At the ωB97M-V/SMD//B3LYP-D4 with no outer waters level, aqueous [Cd(C2H3O2)(OH)(H2O)3] (distorted trigonal bipyramidal, singlet, ligand bound by 1 carboxyl O; ligand, in any protonation state: acetate) shows a WBI of the Cd–O bond to the ligand's carboxyl group of 0.16, a Wiberg index for the cadmium–hydroxide bond of 0.27, a lowest Cd–O(H2O) WBI of 0.07 and a highest WBI among the Cd–H2O bonds of 0.09.
At the r²SCAN+rVV10 level, perovskite-type BaZrO3 co-doped on the Ba sublattice with 1 Bi and 1 Li per 8 formula units (most favorable arrangement found, cell and ions relaxed, space group P4mm, referred to pseudo-cubic axes a ≤ b ≤ c) (remark: this method missed its lab check; the cell is polar, so this may be a frozen ferroelectric's response) shows an ω_soft (E ∥ a) of 122 cm-1, a soft-mode frequency along the b axis of 122 cm-1, a frequency of the c-polarised soft phonon of 216 cm-1, a soft-mode share of the a-axis lattice permittivity of 0.13, a soft-mode fraction of the ionic dielectric constant along b of 0.13 and a soft-mode fraction of the ionic dielectric constant along c of 0.24.
According to transition-state theory on r²SCAN+rVV10, the reaction Ga(CH3)3(g) + H* → Ga(CH3)2* + CH4(g) (exchange with a surface group; the two bonds swap partners) at a surface Sn atom next to Ge on H-covered Ge(001)-2×1 (2.56 nm² slab cell) (remark: not checked against measurements) has a common logarithm of the barrier-crossing frequency per free site, in s⁻¹, from the gas at 1 Torr and 300 °C of -2.3, a common logarithm of the barrier-crossing frequency per free site, in s⁻¹, from the gas at 1 Torr and 400 °C of -1.9, a common logarithm of the barrier-crossing frequency per free site, in s⁻¹, from the gas at 1 Torr and 500 °C of -1.6, a log10(k/s⁻¹) from the adsorbed state at 300 °C of 5.7, a log10(k/s⁻¹) from the adsorbed state at 400 °C of 6.7 and a log10(k/s⁻¹) from the adsorbed state at 500 °C of 7.4.
At the RPBE on r²SCAN geometries level, Cd diffusion via vacancies in Nb (No. 229) (substitutional on the Nb site, paired with V_Nb) (remark: the same calculation in r2SCAN missed its lab check on differences between solutes) shows a Q with thermal equilibrium vacancies of 3.04 eV and an activation energy for diffusion with a frozen-in vacancy concentration of 0.42 eV.
At the rev-vdW-DF2 level, *MoCl4 → *MoCl3 + *Cl on CO*-precovered Mo(110), 10.7 CO* nm⁻² (simulation cell of 1.12 nm² in the surface plane) (remark: the saddle has no imaginary mode on a rigid slab) shows a transition-state Mo–Cl bond length for the bond being broken of 2.94 Å, a net Bader charge of the adsorbate at the transition state of -0.53 e and a ZPE correction to E_a,fwd of 0.01 eV.
According to ωB97M-V//r²SCAN+rVV10, the reaction O-H* + O-Ta(NtBu)(NEt2)2* → (O)2Ta(NtBu)(NEt2)* + HNEt2 (later ligand exchange; following O-H* + Ta(NtBu)(NEt2)3 → O-Ta(NtBu)(NEt2)2* + HNEt2; the grafted Ta is bonded to one O and one OH of the surface) on La2O3 (0001) (hexagonal, hydroxylated, 10.0 OH/nm²) (1.20 nm² slab cell) (remark: r2SCAN+rVV10 missed its lab check on barriers; may be largely strain; other bonds change too; the path ends above the lowest product, and the step's own rise may be far lower) has an effective energy barrier including the desorption step (largest climb from any state to any later state) of 1.38 eV.
At the DFT (LDA) level, rutile TiO2 with 2 In for Ti and 1 W for Ti in 16 formula units (lowest arrangement found, stress-free, space group P1, the ideal rutile cell's axes a ≤ b, single domain at 0 K and fixed strain) (remark: the same calculation in r2SCAN+rVV10 missed its lab check; the rutile cell can't hold a distortion that may lower it; undoped rutile TiO2 comes out much too soft) shows a Tr(ε_static)/3 of 130, a static relative permittivity along the a axis of 90.8, a static relative permittivity along the b axis of 95.9 and a static relative permittivity along the c axis of 203.
At the ωB97X-D3(BJ) level, the pre-reaction complex of the gas-phase protolysis RhCl2I + HI → RhClI2 + HCl (S = 1) shows an entropy relative to the separated reactants at 298 K and 1 bar of -136.3 J/(mol K), a sum of Hirshfeld charges on the atoms of the first reactant of -0.27 e and a net unpaired spin population on the atoms from the first reactant of 1.98.
According to RPBE//rev-vdW-DF2, the surface reaction CNH* → NH* + C* on HfSi(210) terminated by silicon (axes b < c < a) (remark: the surface itself rearranges; a much lower path may exist) has a forward activation barrier from the adsorbed reactant of 1.32 eV.
At the r²SCAN+rVV10 level, the band of the bend of SiH bonded to Ge and two Si (2 modes per cell) at the reacting site after the step GeH3* → GeH* + H2(g) (at two bonded surface atoms (Ge-GeH3 and Ge-H)) on H-terminated Si(110) (apart from the reaction site) (lateral cell size 1.3 nm²) (remark: not checked against measurements; the product may have lower forms) shows an absolute IR intensity A per cell (E-field perpendicular to the surface) of 0.9 km/mol.
According to DFT (r2SCAN), an O atom (bonded to 4 Ga; to 3 Ga without the defect; 3.75 Å from the defect) at an O vacancy (charge +2; the missing O was bonded to 3 Ga; nearest metals Ga at 2.2 Å, Ga at 2.5 Å, Ga at 2.5 Å, Ga at 3.0 Å and Ga at 3.6 Å) in a-Ga2O3 (remark: not checked against measurements; a learned potential made the glass; without the cell's charged background, about 0.2 eV higher per unit of positive charge; with the core hole its sign may differ) has an initial-state ΔBE(O 1s) vs. the O mean in the defect-free film of 0.50 eV and an O 1s BE shift (initial state only, same atom, defective minus pristine) of 0.23 eV.
According to DFT (r2SCAN), an O atom (bonded to 2 Ga and 1 Zn; 2.73 Å from the defect) at interstitial H (charge -1; as a hydroxyl; nearest metals Zn at 2.5 Å, Zn at 2.5 Å, In at 2.7 Å, Ga at 2.7 Å and Zn at 3.2 Å) in In-Ga-Zn oxide (amorphous, 2:1:3 metal atomic ratio) (remark: such values missed their lab check; a learned potential made the glass; it may ionize in a larger cell; metals trap two of the electrons, and in HSE06 such forms are almost never as stable as charge +1) has a ¹⁷O quadrupole coupling C_Q (eQV_zz/h) of 5.59 MHz and an electric-field-gradient (EFG) asymmetry η of 0.22.
According to transition-state theory on r²SCAN+rVV10, the reaction Zr-O + H2 → Zr-H + H-O of one molecule with one Zr-O bond in amorphous Zr2Al2O7 (at one 2.12 Å bond picked for a low transition state, with the attacked Zr bonded to 6 O, and the leaving O to 2 Al and 1 Zr at angles of 108° and 130° to the bond) (remark: not checked against measurements; a learned potential made the glass; the search is unsure in glasses with a metal; rough, as the saddle's unstable mode wasn't resolved; the attacked bond doesn't fully break; no tunnelling or back reaction) has a lg k at 400 °C (rate constant k in s⁻¹, reactant molecule already beside the bond) of 7.4, a reaction rate per bond at 400 °C in equilibrium with a gas reservoir at 1 bar (log10 of the value in s⁻¹) of -2.7, a lg k at 900 °C (rate constant k in s⁻¹, reactant molecule already beside the bond) of 9.6 and a reaction rate per bond at 900 °C in equilibrium with a gas reservoir at 1 bar (log10 of the value in s⁻¹) of 1.1.
According to DFT (r2SCAN), an O atom (bonded to 3 In at 2.05 to 2.13 Å) in amorphous In-Ga oxide (In:Ga = 3:1) (defect-free, quenched sample 8) (remark: such values missed their lab check; a learned potential made the glass) has a ¹⁷O quadrupole coupling C_Q (eQV_zz/h) of 5.34 MHz and an electric-field-gradient (EFG) asymmetry η of 0.49.
According to binary-encounter-Bethe (BEB) theory on G0W0 levels//ωB97X-D3(BJ), gaseous InH2(OSiMe3) (name: dihydrido(trimethylsiloxo)indium) (remark: not checked against measurements) has a rate coefficient for ionization by electron impact (Maxwell–Boltzmann distribution, k_BT_e = 2 eV) of 4.2e-16 m³/s, a rate coefficient for ionization by electron impact (Maxwell–Boltzmann distribution, k_BT_e = 3 eV) of 3.7e-15 m³/s, a rate coefficient for ionization by electron impact (Maxwell–Boltzmann distribution, k_BT_e = 5 eV) of 2.6e-14 m³/s and a rate coefficient for ionization by electron impact (Maxwell–Boltzmann distribution, k_BT_e = 10 eV) of 1.4e-13 m³/s.
According to r²SCAN molecular dynamics, the recoil ejection of Hf from the surface of hydroxylated monoclinic HfO2(-111) (2.3 terminal and 2.3 bridging OH per nm²) with OH replaced by Br at 0.8 per nm² (outward normal kick of 22.12 eV, Hf site with 6 Hf-O and 1 Hf-Br bonds to the surface, 2.12 Å down from the uppermost atom, 1.31 nm² surface cell at 0 K, one trajectory) has a rise in potential energy 11.8 fs into the simulation of 2.02 eV, a rise in potential energy 22.3 fs into the simulation of 4.48 eV, a rise in potential energy 34.3 fs into the simulation of 7.00 eV, a rise in potential energy 49.3 fs into the simulation of 10.09 eV, a rise in potential energy 67.3 fs into the simulation of 12.86 eV and a rise in potential energy 94.3 fs into the simulation of 14.07 eV.